First-principles data

r2SCAN+rVV10 gives Bi4B18SeS17 (P1) a density of 4.17 g/cm³, an energy above competing phases of 32 meV/atom and a cohesive energy of 4.88 eV/atom. r2SCAN+U gives manganese(II) oxide (MnO) (Pbca) a density of 4.23 g/cm³ and an energy above competing phases of 38 meV/atom. When MnO (manganosite, periclase group, Fm-3m) is measured, the density is 5.365 g/cm³. r2SCAN+rVV10 gives La(ClO2)(SO4) (P-1) (no spin) a density of 3.95 g/cm³ and a cohesive energy of 4.67 eV/atom. r2SCAN+U+rVV10 gives TiSbO2(CO3) (P21/m) a density of 4.19 g/cm³ and a states at Fermi level of 0.037 per eV per atom. r²SCAN gives Sc3InN4 (P63/mmc) a density of 4.63 g/cm³, an energy above competing phases of 137 meV/atom and a cohesive energy of 5.73 eV/atom. r2SCAN+rVV10 predicts that Mg5CBi2 (P-3m1) has a density of 4.60 g/cm³, an energy above competing phases of 83 meV/atom, a cohesive energy of 2.85 eV/atom and a states at Fermi level of 0.18 per eV per atom. r²SCAN gives BiTiRuO6 (P312) a density of 6.62 g/cm³, an energy above competing phases of -3 meV/atom and a cohesive energy of 5.26 eV/atom. r2SCAN+U predicts that CrNbVO6 (P42nm) has a density of 5.13 g/cm³ and an energy above competing phases of 7 meV/atom. r2SCAN+rVV10 predicts that Y4TiSb5 (P-3m1) has a density of 5.95 g/cm³, an energy above competing phases of 124 meV/atom, a cohesive energy of 4.74 eV/atom and a states at Fermi level of 0.17 per eV per atom. r2SCAN+rVV10 predicts that CoSb2Te5 (P-1) has a density of 6.56 g/cm³, an energy above competing phases of 31 meV/atom, a cohesive energy of 3.01 eV/atom and a states at Fermi level of 0.22 per eV per atom. r²SCAN predicts that Mg2SiO4 (I4/mmm) has a density of 3.67 g/cm³, an energy above competing phases of 386 meV/atom and a cohesive energy of 5.47 eV/atom. When Mg2SiO4 (olivine, Pnma) is measured, the density is 3.2136 g/cm³ (298 K, X-ray diffraction). r2SCAN+rVV10 predicts that In3Ga2Sb5 (Cmc21) has a density of 5.67 g/cm³, an energy above competing phases of 15 meV/atom and a cohesive energy of 2.99 eV/atom.